NiPdSi2 [Pmc21], (110) surface by r²SCAN → non-dissociative H2S adsorption energy with the r2SCAN functional -0.40 eV
(131) intermetallic FePt5 surface [No. 65] by r²SCAN → non-dissociative H2S adsorption energy with the r2SCAN functional -0.83 eV